DFT results

r²SCAN predicts that grain boundary diffusion of Ge along the Σ7 (321)[-111] symmetric tilt boundary in fcc Al (remark: this method missed its lab check) has an E_m of the substitutional Ge–Al vacancy pair along [-111] of 0.58 eV, an E_m of the substitutional Ge–Al vacancy pair along [1-45] of 0.58 eV, a germanium interstitial or interstitialcy migration barrier in the [-111] direction of 0.88 eV and a germanium interstitial or interstitialcy migration barrier in the [1-45] direction of 0.88 eV.